Simulation summary

Hf3Ta3NbC7 in P1 by r2SCAN → density of electronic states g(E) within roughly 0.4 eV on either side of the Fermi level 0.260 states/eV per atom
MgScNi4 in F-43m, neutral Sc-on-Ni antisite, 24-atom cell by LDA → density of electronic states g(E) within roughly 0.4 eV on either side of the Fermi level 0.717 states/eV per atom
Ag3In4Sn in P3m1 by HSE12 (remark: doubtful) → density of electronic states g(E) within roughly 0.4 eV on either side of the Fermi level 0.312 states/eV per atom
RhRu5 in C2/m by PBEsol → density of electronic states g(E) within roughly 0.4 eV on either side of the Fermi level 0.843 states/eV per atom